Simulation summary

1. Nb2N [P-31m], Be on the Nb site: PBEsol on r2SCAN geometries (remark: not checked against measurements) solution energy of Be relative to bulk Be and bulk Nb 2.41 eV
2. Be/Sn co-doped zinc-blende AlN (16.7% Be and 16.7% Sn, as fractions of cation sites), σ = 0, single SQS configuration, Al32Be8Sn8N48: PBEsol (remark: not checked against measurements) total energy relative to the wurtzite structure 7.4 meV per formula unit
3. Rh [Fm-3m], substitutional Mn, 108 atoms in the defect-free supercell: r2SCAN net Bader charge of manganese 0.89 e, closest Mn-Rh contact 2.69 Å, displacement of Mn from the ideal lattice site 0.00 Å, number of atoms in the first coordination shell around Mn 12, relaxation volume 0.0 Å³, mean diagonal elastic dipole component (P11 + P22 + P33)/3 0.1 eV
4. regular Si-Si bond near the SiO2/relaxed Si0.25Ge0.75(001) interface, 0.7 Å into the Si0.25Ge0.75 from interface 2, total charge 0, reaction: Si-Si + NH3 → Si-NH2 + H-Si: RPBE (remark: one path at one site in one model; an end point may not be fully relaxed; not checked against measurements) Ea,rev 1.99 eV
5. cleavage of the Si–Si bond in the Si cluster model SiH2(SiH3)-SiH3 by HF in water, 1 further explicit water, etchant at 1 mol/L, associative path: ωB97M-V/SMD//B3LYP-D4 (remark: this method missed its lab check) Gibbs free energy of the reactant complex relative to the separated reactants at 25 °C 23.0 kJ/mol, Gibbs energy of activation for TS1 measured from the separated reactants (Si-F formation and H transfer, 25 °C) 149.2 kJ/mol, Gibbs free energy of TS2 (Si–Si cleavage and H transfer) relative to the separated reactants at 25 °C 148.1 kJ/mol, Gibbs energy ΔG of the post-reactive complex relative to the reactants at infinite separation (25 °C) -57.1 kJ/mol
6. amorphous In-Zn oxide (In:Zn = 1:3), In atom (neighbours O at 2.10, 2.19, 2.20, 2.21 and 2.37 Å; nearest metal Zn at 3.02 Å; 2.1 Å from the defect) at an O vacancy holding one H (charge 0; as H on metal; the missing O was bonded to 1 In and 3 Zn; nearest metals Zn at 1.6 Å, In at 2.1 Å, Zn at 2.1 Å, Zn at 2.1 Å and Zn at 3.1 Å): HSE06 on r2SCAN geometries (remark: not checked against measurements; a learned potential made the glass; it may ionize in a larger cell; this method's Ga and In couplings were 30 to 70% too small in two measured radicals; the isotropic part lacks core polarization; this form is never the stable one in HSE06) ¹¹⁵In Fermi contact hyperfine coupling 937 MHz, smallest-magnitude principal value of the ¹¹⁵In hyperfine tensor 906 MHz, intermediate-magnitude principal value of the ¹¹⁵In hyperfine tensor 909 MHz, ¹¹⁵In hyperfine interaction along the principal axis of strongest coupling 997 MHz
7. amorphous In-Ga oxide (In:Ga = 1:2), O atom (bonded to 3 Ga at 1.86 to 1.97 Å), defect-free, quenched sample 6: LAK on r2SCAN geometries (remark: such values missed their lab check; a learned potential made the glass) oxygen-17 quadrupolar coupling C_Q 5.08 MHz
8. the reaction Ti(N(CH3)2)2Cl2(g) + 3 SiH2I2(g) → TiSi2(s) + 2 CH3NCH2(g) + SiCl2(g) + H2(g) + 6 HI(g): optB88-vdW//rev-vdW-DF2 (remark: this method missed its lab check, putting depositions too far uphill) electronic reaction energy ΔEr 8.51 eV, reaction Gibbs energy at 200 °C with all gaseous species at partial pressures of 1 bar 4.18 eV, reaction Gibbs energy at 300 °C with all gaseous species at partial pressures of 1 bar 3.41 eV, reaction Gibbs energy at 400 °C with all gaseous species at partial pressures of 1 bar 2.65 eV